{"compound": "trigonal Al3As2Sb", "space_group": "No. 156", "system": "-1.5% (11-20) biaxial strain", "method": "PET-OMat-S+D3(BJ) (machine-learned potential)", "strain energy [meV per atom]": 4.732, "mean in-plane stress σ∥ (positive = tensile) [GPa]": -2.021}
{"compound": "orthorhombic W2SiGe", "space_group": "No. 47", "method": "DFT-r2SCAN", "V/N [Å3/atom]": 15}
{"compound": "trigonal LaScO3", "space_group": "No. 156", "system": "at p = 4.5 GPa", "method": "DFT-r2SCAN", "lattice parameter along the a axis [Å]": 3.672, "cell length c [Å]": 5.746, "mass per unit volume [g/cm³]": 5.738, "average nearest-neighbour interatomic distance [Å]": 2.184, "experimental value": "LaScO3 (perovskite, Pnma) at ambient pressure: density = 5.786 g/cm³ (from unit-cell volume)"}
{"compound": "BaSrCoF6", "space_group": "Aea2", "method": "PBE+U", "max. atomic spin moment ms [μB]": 2.780}
{"compound": "GaAlSb2", "space_group": "P3m1", "method": "SevenNet-0 (machine-learned potential)", "ΔHf [eV atom⁻¹]": -0.2}
{"compound": "orthorhombic MnFeNi2", "space_group": "No. 47", "system": "+2% biaxial strain parallel to (001), zero out-of-plane strain", "method": "LDA (VWN)", "DOS within ~0.4 eV of EF [states/eV per atom]": 1.050, "max. atomic spin moment ms [μB]": 2.747}
{"compound": "BiTeCl", "system": "2D sheet, uniaxial strain εxx = +1.6%, x ∥ shortest lattice vector", "method": "SCAN", "remark": "doubtful", "electron affinity (EA) [eV]": 4.2}
{"compound": "hexagonal FeS", "space_group": "No. 194", "method": "DFT-PBE", "DOS within ~0.2 eV of EF [states/eV per atom]": 1.045, "mean Fermi velocity ⟨vF⟩ [10⁵ m/s]": 2.684}
{"compound": "monoclinic CoPt3Ni4Si8", "space_group": "No. 8", "method": "SevenNet-0 (machine-learned potential)", "remark": "without LO-TO splitting", "ω_max(Γ) [cm⁻¹]": 367}
{"compound": "Y2InVO7", "space_group": "Cm", "method": "SCAN", "remark": "doubtful: it includes the strain energy of another functional's geometry", "ΔHf [eV atom⁻¹]": -3.0}
{"compound": "trigonal GaY2N3", "space_group": "No. 156", "method": "DFT-PBEsol", "mass per unit volume [g/cm³]": 5.099, "average nearest-neighbour interatomic distance [Å]": 2.098, "lattice parameter along the a axis [Å]": 3.536, "cell length c [Å]": 8.710, "mean Y-site bond distance (CN = 4) [Å]": 2.219}
{"compound": "ZnSnCSe", "space_group": "I212121", "system": "-1.5% uniaxial strain along [010]", "method": "PBE+D3", "calculated band-gap energy [eV]": 0.0}